Simulation summary

Crystal; Symmetry; Case; Method; Remark; Result
tetragonal BaFeLa2S5; I4/mcm, #140; point defect Sb_Fe, 1 out of 4; r²SCAN+rVV10; doubtful: it includes the strain energy of another functional's geometry; substitution energy 2.8 eV
triclinic Sb2Se5Sn; P1, #1; point defect V_Sb⁰ (site 1 of 2), calculated in a cell of 32 atoms; vdW-DF2; -; "net spin moment of the cell 1 μB; largest spin moment on one atom 0.367 μB"
hexagonal C3NiZr4; P63/mmc, #194; point defect P_C (site 1 of 2), 1 out of 18; PBEsol+DMFT; -; "largest lasting moment of a d shell in the paramagnet 0.061 μB; largest instantaneous moment of a d shell 1.011 μB"
monoclinic Au7Pd5; C2/m, #12; -; PBEsol; -; volume 16 Å³/atom